Simulation summary

Within DD-PBE0 on HSE06 geometries, the carbon–vacancy complex (CO–VO) in HfO2 [Pca2_1, No. 29] (charge +3, spin 1/2, on the O site with 3 Hf at a mean 2.10 Å and the O site with 4 Hf at a mean 2.18 Å, about C1 symmetry, nucleus: Hf with 5 O at 2.05 to 2.13 Å and 1 C at 2.20 Å, 2.2 Å from the atom with the most spin) (remark: the electron may be partly the host's own) is found to have a spin density integrated over the atom's Voronoi cell of 0.058 electrons.